Simulation summary

According to vdW-DF-cx, B3CY2 in #44 (remark: doubtful: it includes the strain energy of another functional's geometry) has a ΔE_mix vs. P6/mmm YB2 and P6/mmm YC2 of -96.90 meV atom⁻¹.